DD-PBE0 on HSE06 geometries run on anatase titanium dioxide (space group I4_1/amd, #141), Bi_Ti, charge 0, spin 1/2, about D2d symmetry, nucleus: Ti with 6 O at 1.88 to 1.99 Å, 6.19 Å from the atom with the most spin, mean of 4 alike (remark: this charge is never the stable one) finished: isotropic hyperfine parameter a for ⁴⁷Ti = -1.97 MHz, A_dip(⁴⁷Ti) (A∥ = A_iso + 2A_dip) = -0.19 MHz, quadrupole coupling constant eQV_zz/h for titanium-47 = -10.4 MHz, net unpaired spin inside the atomic Voronoi polyhedron = 0.002 electrons
HSE06 run on tetragonal strontium titanate, substitutional vanadium on the titanium site, charge -1, spin 1, about C1 symmetry, nucleus: Ti with 6 O at 1.85 to 2.04 Å, 3.87 Å from the atom with the most spin (remark: hardly checked against measurements for such a metal; some of the distortion may be the host's own) finished: isotropic hyperfine parameter a for ⁴⁷Ti = 1.21 MHz, A_dip(⁴⁷Ti) (A∥ = A_iso + 2A_dip) = -0.11 MHz